- hafnium dioxide (Pca21), H–Sr defect pair (H_i–Sr_Hf), global-minimum configuration found for each charge state: DFT-HSE06 (remark: not checked against measurements) relaxation volume at charge -3, Fermi level at the top of the valence band 17.3 Å³, charge-state -3 relaxation volume, Fermi level pinned to the conduction band edge 13.0 Å³, gradient of formation energy against tensile biaxial strain, (001) plane, charge -3, p-type limit (E_F at VBM) -224 meV/%, dE_f/dε (uniaxial stress ∥ [100], tensile ε > 0, q = -3, E_F = E_VBM) -21 meV/%
- In-Ga-O in the amorphous phase (In:Ga at. ratio 1:1), O atom (bonded to 3 In and 1 Ga at 1.90 to 2.38 Å), pristine, quenched model 8: LAK on r2SCAN geometries (remark: such values missed their lab check; a learned potential made the glass) ¹⁷O quadrupole coupling C_Q (eQV_zz/h) -3.71 MHz
- amorphous Al2O3 with 7.2 OH per nm², C atom (bonded to H, O and 2 C; one of 4 alike) of intact adsorbed Ti(OiPr)4, coverage 0.45 per nm²: r2SCAN+rVV10 (remark: one small patch, and a learned potential made the glass; the surface is metastable, as it has a lower form; a bond of the surface opens) bond length d(C-H) 1.10 Å, bond length d(C-O) 1.44 Å, bond length d(C-C) 1.52 Å, height along the surface normal, measured from the adsorbate-free slab's topmost heavy atom 0.5 Å
- reaction 1/2 [Al(CH3)2Cl]2(g) + 1/4 [CuCl]4(g) → Cu(s) + Al(CH3)Cl2(g) + CH3(g): ωB97M(2) with measured sublimation enthalpies (remark: the same calculation in ωB97M-V missed its lab check) reaction enthalpy at 298 K 1.60 eV
- CH3C(CH2)CH2 adsorbed on Al-terminated Ni2Al3(10-11): rev-vdW-DF2 q_ads (Bader) -1.92 e, adsorption-induced work function change at a coverage of one adsorbate per 1.21 nm² 0.28 eV, highest harmonic vibrational frequency of the adsorbate 2964 cm⁻¹
- Ga-Zn-O in the amorphous phase (Ga:Zn at. ratio 2:1), O atom (bonded to 2 Ga and 2 Zn; 3.73 Å from the defect) at an O vacancy holding two H (charge 0; as two H on metals; the missing O was bonded to 2 Ga and 1 Zn; nearest metals Ga at 1.7 Å, Ga at 1.9 Å, Zn at 2.0 Å, Zn at 3.0 Å and Ga at 3.1 Å): HSE06 on r2SCAN geometries (remark: such values missed their lab check; a learned potential made the glass) ¹⁷O quadrupole coupling C_Q (eQV_zz/h) 2.87 MHz
- Si0.5Ge0.5(100)-(2×1):H (one H per dimer atom), etch step H2O2(g) → H2O (near the surface, with no covalent bond to it) + O (on a further Ge and its neighbour Ge), with the surface's Ge-Ge and Ge-Ge parted (the first reaction of H2O2 near the Ge-Ge back bond of (*Ge)(*Si)(*SiH)GeH), near the site: one Ge that starts bonded to Si at 2.38, Ge at 2.44, Ge at 2.44 and Ge at 2.46 Å, 1.22 nm² cell: HSE06-D3(BJ)//r2SCAN+rVV10 (remark: not checked against measurements; one random arrangement of the alloy) adsorption energy of the pre-reaction complex (negative if exothermic) -0.25 eV, reaction energy ΔE_r (product relative to isolated reactants) -1.18 eV
- 2H-aluminum nitride, Be replacing Al (Be_Al), charge 0, spin 1/2, about C3v symmetry, nucleus: Al with 4 N at 1.89 to 1.91 Å, 4.97 Å from the atom with the most spin, mean of 3 alike: DFT-HSE06 (remark: the isotropic part lacks core polarization) a_iso(²⁷Al) 1.69 MHz, b(²⁷Al) = (A_∥ − A_iso)/2 0.74 MHz
- a Si dangling bond (backed by two Si and one O) near the interface of HfSiO4 on Si(001), 0.7 Å into the Si from interface 1, the upper (001) face of Si against HfSiO4, total charge +1, reaction: Si-H + H in a bond of the channel → bare Si + H2: HISS + transition-state theory with a kT/h prefactor (remark: one path at one site in one model; the reactants have a lower arrangement; the same calculation in HSE06 missed its lab check) common logarithm of the forward rate coefficient in s⁻¹, with zero-point correction, at 125 °C -0.2, common logarithm of the forward rate coefficient in s⁻¹, with zero-point correction, at 400 °C 5.4
- the gas-phase abstraction SiCl(CH3)3 + CH3 → SiCl(CH2)(CH3)2 + CH4: PBE0-D3(BJ)//ωB97X-D3(BJ) ΔH_r(T = 298 K) -12.9 kJ/mol
- Al(C2H5)I2 adsorbed on Al/Cu-terminated θ-CuAl2(101): optB88-vdW//rev-vdW-DF2 (remark: the same calculation in rev-vdW-DF2 missed its lab check on binding energies; some starts fell apart, so it may be short-lived) harmonic-oscillator adsorption free energy at 10 Pa, 200 °C -0.51 eV, harmonic-oscillator adsorption free energy at 10 Pa, 300 °C -0.24 eV, harmonic-oscillator adsorption free energy at 10 Pa, 400 °C 0.03 eV
- a-InGaZnO4 (low density, 4.75 g/cc), Zn atom (bonded to 5 O; to 4 O without the defect; 3.85 Å from the defect) at an O vacancy (charge +2; the missing O was bonded to 2 Ga and 2 Zn; nearest metals Ga at 1.7 Å, Zn at 2.1 Å, Ga at 2.5 Å, Zn at 2.7 Å and Ga at 3.1 Å): DFT-r2SCAN (remark: not checked against measurements; a learned potential made the glass; includes a lasting rearrangement of the glass; without the cell's charged background, about 0.2 eV higher per unit of positive charge; with the core hole its sign may differ) Zn 1s XPS binding energy shift (initial-state approximation) referenced to the mean of all Zn sites in the defect-free film 0.31 eV, initial-state contribution to the Zn 1s binding energy shift, referenced to the same atom with no defect present 0.01 eV
- reaction Al(dmap)Cl* → AlCl* + dmap* on Al-terminated NiAl(100), dmap: 1-dimethylamino-2-propoxide: optB88-vdW//rev-vdW-DF2 (remark: the same calculation in rev-vdW-DF2 missed its lab check; DFT didn't follow the whole path) activation energy from the adsorbed reactant 0.69 eV
- amorphous Ga-Zn oxide (Ga:Zn = 5:1), O atom (of a hydroxyl; neighbours Ga at 2.06 Å (which has 6 O), Zn at 2.07 Å (4 O), Ga at 2.25 Å (5 O); H at 0.971 Å; 0.97 Å from the defect) at interstitial H (charge +1; as a hydroxyl; nearest metals Ga at 2.3 Å, Zn at 2.3 Å, Ga at 2.6 Å, Ga at 2.7 Å and Ga at 2.8 Å): r2SCAN ΔSCF (remark: a learned potential made the glass; includes a lasting rearrangement of the glass; without the cell's charged background, about 0.2 eV higher per unit of positive charge) ΔBE(O 1s) relative to the O mean in the defect-free film 1.14 eV
- In-Ga-Zn oxide (amorphous, 2:1:1 metal atomic ratio), Zn atom (bonded to 4 O; 2.17 Å from the defect) at an O vacancy with one H 2.6 Å away (charge -1; as H on metal; the missing O was bonded to 1 In, 1 Ga and 2 Zn; the metals nearest to the vacant site are Ga at 1.6 Å, In at 1.7 Å, Zn at 2.2 Å, Zn at 2.3 Å and Zn at 3.6 Å): HSE06 on r2SCAN geometries (remark: such values missed their lab check; a learned potential made the glass; metals trap two of the electrons, and in HSE06 such forms are almost never as stable as charge +1; the sign means little, as η is near 1) C_Q(⁶⁷Zn) -30.4 MHz
- alpha-quartz silicon dioxide, P–C defect pair (P_Si–C_O), total magnetic moment 2 μB for q = +1 and 1 μB for q = 0: HISS (remark: such barriers missed their lab check, and real ones can be far lower) Marcus-theory energy barrier to electron capture, initial charge +1 2.25 eV, classical barrier for hole capture at charge state 0 (configuration-coordinate diagram) 1.42 eV, activation barrier for capture of a hole at charge 0, Marcus model 1.24 eV
- gaseous AsH2(NMe2), name: (dimethylamino)arsine: binary-encounter-Bethe (BEB) theory on G0W0 levels//ωB97X-D3(BJ) (remark: this method missed its lab check) maximum of the total ionization cross section σ_ion(E) for electron collisions 13.4 Å²
- In-Ga-Zn oxide (amorphous, 3:2:1 metal atomic ratio), O atom (bonded to 2 In and 2 Ga at 1.94 to 2.27 Å), pristine, quenched model 4: LAK on r2SCAN geometries (remark: such values missed their lab check; a learned potential made the glass) ¹⁷O quadrupole coupling C_Q (eQV_zz/h) 1.85 MHz
- single-layer MoS2 with 8.6 adsorbed F atoms per nm², surface unit cell of 1.40 nm²: r2SCAN+rVV10 (remark: a rebuilt layer, which a real surface needn't reach) total number of ruptured back bonds in the cell 8
- diamond(111), with one H on each top C atom, after adsorbing 1.1 HCl per nm², 0.88 nm² cell: r2SCAN+rVV10 (remark: a rebuilt layer, which a real surface needn't reach; this method missed its lab check on level shifts) valence band maximum of the slab's upper half relative to vacuum -4.22 eV, CBM of the slab's upper half vs. vacuum -0.85 eV
- a shorted capacitor of wurtzite Al0.67Sc0.33N (0001) between Ti-ended TiN(111) electrodes, 8 cation planes thick, ordered alloy with zigzag chains of the rarer cation, rock-salt TiN strained to fit the film, abrupt single-domain model, polarized from bottom to top, with one added N atom in the top electrode, one per 55 Å², neutral cell, planes counted from the interface that the polarization points away from: r2SCAN+rVV10 (remark: not checked against measurements; the electrode is strained by up to 5.6%) average atoms-in-molecules (AIM) charge per cation in cation layer 7 2.22 e, average atoms-in-molecules (AIM) charge per cation in cation layer 8 1.74 e
- bare Al(111), ordered monolayer of the phosphonic acid C18H39O3P (R-PO(OH)2 → RPO3* + H2, R = octadecyl), 4.84 molecules per nm², 1 per cell: rev-vdW-DF2 (remark: this kind of calculation missed its lab check; such tilts were far too large; the molecules pull a cation off the surface, and may etch it) chain tilt angle from the surface normal 34 deg
- amorphous In-Zn oxide (In:Zn = 1:5), O atom (bonded to 2 In and 1 Zn at 1.96 to 2.14 Å), defect-free, quenched sample 3: r2SCAN with semicore states (remark: such values missed their lab check; a learned potential made the glass) ¹⁷O quadrupole coupling C_Q (eQV_zz/h) 5.37 MHz
- In-Ga-Zn oxide (amorphous, 1:1:2 metal atomic ratio), O atom (bonded to 1 Ga and 2 Zn at 1.82 to 1.89 Å) (the lower in coupling of 2 such), pristine, quenched model 7: LAK on r2SCAN geometries (remark: such values missed their lab check; a learned potential made the glass) ¹⁷O quadrupole coupling C_Q (eQV_zz/h) 3.52 MHz
- H-terminated Si(110) (one H per surface Si atom), ordered monolayer of the alkyne C14H26 (Si-H* + R-C≡CH → Si-CH=CHR*, R = dodecyl): optB88-vdW on rev-vdW-DF2 geometries (remark: this kind of calculation missed its lab check) surface density that minimises the energy per molecule, of the two values 3.19 and 4.79 3.19 molecules/nm²
- reaction Ir(C2H4)2(acac)* → Ir(C2H4)2* + acac* on Ir(111) precovered with 2.5 acac per nm², 1.61 nm² cell, acac: acetylacetonate: r2SCAN+rVV10//rev-vdW-DF2 (remark: the same calculation in rev-vdW-DF2 missed its lab check on clean surfaces' barriers; the barrier may be far too high, as the path may not begin at the reactant's lowest pose) activation energy from the adsorbed reactant 1.12 eV, transition-state energy referenced to the vapour-phase reactant 0.03 eV
- W (Pm-3n), Sn migration by the vacancy mechanism, on W's site, paired with a vacancy of W: DFT-r2SCAN q_Bader(Sn) at the transition state -0.29 e, magnetic moment of Sn at the transition state 0 μ_B, saddle-point relaxation volume -2.7 Å³, shortest Sn–W separation in the transition-state geometry 2.79 Å
- InAlP2 (P-4m2) doped with magnesium to 6.8×10²⁰ cm⁻³ (6.25% of the indium sites), ordered alloy, periodic dopants in charge state q = 0, undoped lattice parameters from r2SCAN, w/o SOC: LAK on r2SCAN geometries (remark: the same calculation in HSE06 missed its lab check) optical effective mass of the valence-band holes 0.735 m₀, bare plasma energy 1.13 eV
- amorphous As2Se3, reaction As-As + HCl → As-Cl + H-As of one molecule with one As-As bond, lowest found in a search over such bonds: r2SCAN on r2SCAN+rVV10 geometries (remark: the same calculation in r2SCAN+rVV10 missed its lab check on reaction energies; a learned potential made the glass) E(product) − E(empty glass) − E(free molecule) 0.19 eV
- cluster of 6 tin atoms on the bare (001) face of C54 TiSi2, adsorbed without reacting with the surface: DFT-PBEsol (remark: the same calculation in r2SCAN+rVV10 missed its lab check; the thin slab distorts; the surface is metastable, as it has a lower form) E(heaped or upright) − E(flat-lying) 0.87 eV
- 2H-molybdenum ditelluride (P63/mmc), Sr replacing Mo (Sr_Mo): r2SCAN+rVV10 shortest Sr–Te bond length, q = -2 3.00 Å, magnitude of the Sr displacement from its lattice site for defect charge -2 0.05 Å
- bare GaAs(110), O atom (bonded to H and O) of intact adsorbed H2O2, coverage 0.74 per nm²: r2SCAN on r2SCAN+rVV10 geometries (remark: at best metastable, as a reacted form is lower) O Bader charge (ground state) -0.57 e